Calculated properties

Calculations on Ba2CoSe2O6Cl2 [Pnnm] (uniaxial strain ∥ [010]: -1.5%, transverse dimensions constant) with DFT (PBEsol) (remark: doubtful) yield a m_e* of 5.56 m₀.

With Stillinger-Weber (force field), we obtain for Cd2HgZnSe4 [Cm] a lowest zone-center optical phonon frequency (negative if imaginary) of 59.97 cm^-1.